## V2Ni6Ir (C2/m)
r²SCAN results
(ρλ)_max (worst transport axis): 14.1 ×10⁻¹⁶ Ω m²

## ScZr$_2$ZnO (P4/mmm)
r²SCAN results
(ρλ)_max (worst transport axis): 18.9 ×10⁻¹⁶ Ω m²

## Mn$_7$Fe$_3$ (P2$_1$)
r²SCAN results
(ρλ)_max (worst transport axis): 40.5 ×10⁻¹⁶ Ω m²
current spin polarisation P: 56 %

## LaPtCuGa5 (Imm2)
r²SCAN results
(ρλ)_max (worst transport axis): 19.2 ×10⁻¹⁶ Ω m²

## Ba$_3$O (Cmme)
r2SCAN+rVV10 results
(ρλ)_max (worst transport axis): 124 ×10⁻¹⁶ Ω m²
current spin polarisation P: -4 %

## V$_5$Ga$_3$ (I4/mcm)
r²SCAN results
(ρλ)_max (worst transport axis): 122 ×10⁻¹⁶ Ω m²

## MnFeB$_3$ (Cmcm)
r²SCAN results
(ρλ)_max (worst transport axis): 36.1 ×10⁻¹⁶ Ω m²

## LiPt$_2$CdGa$_2$ (P$\bar{3}$m1)
r²SCAN results
(ρλ)_max (worst transport axis): 12.5 ×10⁻¹⁶ Ω m²

## Zr$_2$IrZn (Amm2)
r²SCAN results
(ρλ)_max (worst transport axis): 44.3 ×10⁻¹⁶ Ω m²

## YAuBi2 (I4/mmm)
r2SCAN+rVV10 results
(ρλ)_max (worst transport axis): 39.0 ×10⁻¹⁶ Ω m²

## Rh$_2$B (Fdd2)
r²SCAN results
(ρλ)_max (worst transport axis): 13.5 ×10⁻¹⁶ Ω m²

## MgPdAg$_{14}$ (Amm2)
r²SCAN results
(ρλ)_max (worst transport axis): 15.1 ×10⁻¹⁶ Ω m²

## Sr$_2$Mg$_3$Ir$_2$ (C2/m)
r²SCAN results
(ρλ)_max (worst transport axis): 30.5 ×10⁻¹⁶ Ω m²

## Ca3Ag6In5 (Immm)
r²SCAN results
(ρλ)_max (worst transport axis): 19.7 ×10⁻¹⁶ Ω m²

## Sc5FeCu4 (P4/mmm)
r²SCAN results
(ρλ)_max (worst transport axis): 15.2 ×10⁻¹⁶ Ω m²
current spin polarisation P: 24 %

## Sc3Ag4Ge4 (Immm)
r²SCAN results
(ρλ)_max (worst transport axis): 62.4 ×10⁻¹⁶ Ω m²